Computed values

formula & case & functional & remark & ¹⁷O quadrupole coupling C_Q (eQV_zz/h) [MHz] \\
\hline
amorphous InGaZnO4 of low density (5.53 g/cm³) & O atom (bonded to 1 In and 2 Ga; to 2 In and 2 Ga without the defect; 2.28 Å from the defect) at interstitial H (charge -1; as H on metal; nearest metals Ga at 1.6 Å, In at 2.5 Å, In at 2.5 Å, Zn at 2.6 Å and Ga at 2.6 Å) & LAK on r2SCAN geometries & such values missed their lab check; a learned potential made the glass; usually not the lowest form at this charge; the sign means little, as η is near 1 & -2.84 \\